## orthorhombic MgScGaO4 in Imma, No. 74, Ga monovacancy (V(Ga))
r2SCAN with HSE06 band edges results
free-to-bound emission linewidth at 300 K (electron capture in charge state -2): 0.72 eV

## InNbO4 in P2/c, F on O's site, site 4g at 0.24 0.12 0.6
r2SCAN with HSE06 band edges results
remark: further charges may be stable
unpaired electron count at charge +1: 0.00
unpaired electron count at charge 0: 1